First-principles data

Crystal  Space group  Case  Theory  Remark  Result
SrBiVO5  P-1  substitutional fluorine impurity at the oxygen site (site 3 of 5), 1 in 20  DFT-PBEsol  -  substitutional energy 0.03 eV
AuSnInSe3  Cmcm  substitutional lead impurity at the tin site, 1 in 6  DFT (LDA)  doubtful: it includes the strain energy of another functional's geometry  substitutional energy -0.02 eV
Ba2PdGe  -  (11-20)-oriented film, about 9 Å thick (on the ordered crystal's own axes), with Pt for the outermost Pd  DFT-r2SCAN  -  density of states N(E) averaged over approximately E_F ± 0.2 eV 0.916 states/eV per atom
CdIn2GeAs4  I-42m  (100) surface, 6.0 Å film  PBEsol+D3  -  ionization potential 4.84 eV
Ca2MgCu2  P-3m1  substitutional lead impurity at the magnesium site, 1 in 6  DFT-r2SCAN  -  density of states N(E) averaged over approximately E_F ± 0.4 eV 0.619 states/eV per atom
CdCrF6  R-3  neutral chromium antisite on the cadmium site, 32-atom cell  r2SCAN+rVV10  -  M_tot per cell 12 μ_B; highest spin moment of any atom 2.582 μ_B
Ca3RhZn3  P-1  substitutional copper impurity at the zinc site (3-fold site), 1 in 12  DFT-r2SCAN  -  cell parameter a 4.167 Å; lattice parameter b 5.795 Å; length of lattice vector c 14.67 Å; mean dopant-site bond length (CN = 3) 2.524 Å; ΔV/V (per-atom volumes) -0.318 %
CaMgBi(100) slab  I4/mmm  4.5 Å film  DFT (LDA)  -  EA 2.98 eV